Simulation summary

1. hexagonal RuHfP: DFT (PBEsol) V/N 14.6 Å^3/atom
2. NbWSe4 (space group P-3m1): SCAN (remark: doubtful: it includes the strain energy of another functional's geometry) formation energy per atom -0.69 eV per atom
3. AlRuBi2O6 (space group R-3): HSE06 hybrid DFT maximum atom-resolved spin moment 0.760 μB
4. YRbOTe (space group Pmm2), -2.25% biaxial strain parallel to (001), zero out-of-plane strain: DFT (PBEsol) (remark: doubtful: the gap is so narrow that the bands may be crossed or inverted) computed direct band gap 0.077 eV
5. antifluorite disilver telluride (space group Fm-3m): HSE06 hybrid DFT computed energy band gap 0.00 eV; vs observed: Ag2Te (P21/c): band gap = 0.01 eV
6. InCuAgAu3 (space group P-6m2), at 2.5 GPa: DFT (PBEsol) V/N 16.6 Å^3/atom
7. Ge3C2 (space group Imm2), at 16 GPa: GFN1-xTB (tight binding) V/N 12.9 Å^3/atom
8. hexagonal close-packed iridium, -1.5% equibiaxial strain in (11-20): DFT (PBEsol) (remark: doubtful) Fermi velocity averaged over the Fermi surface 5.148 10⁵ m/s